HCOOH(ads) → HCOO(ads) + H(ads) on acetylacetonate-covered Ir(211) (1.6 ligands/nm²), 1.82 nm² cell, acac: acetylacetonate by RPBE//rev-vdW-DF2 (remark: the layer rearranges into a lower form than its reference; the layer has a lower arrangement that the search missed; counts from the reactant's rearranged layer; the top may be too high, as its layer is in a higher form than the reactant's; the search may have missed a lower arrangement of the layer) -> transition-state energy relative to the adsorbed reactant 0.22 eV, Ea,rev (from separately adsorbed products) 1.43 eV